First-principles data

Q: What does HSE12s give for La3SnN2 (I4/mmm) (2 GPa)?
A: The calculated band gap is 0.00 eV.

Q: What does LDA give for Nb2Co3Cu (R-3m) ((10-10) in-plane biaxial strain of +2%, no out-of-plane cell relaxation)?
A: The density of states within about 0.2 eV of the Fermi level is 1.492 states/eV per atom.

Q: What does HSE06 give for La2PtAs2 (P63/mmc) ((0001) in-plane biaxial strain of +3%, no out-of-plane cell relaxation)?
A: The calculated band gap is 0.00 eV.

Task: estimate the PBEsol result for NbMoTi6 (P4/mmm).
Answer: formation energy 0.07 eV per atom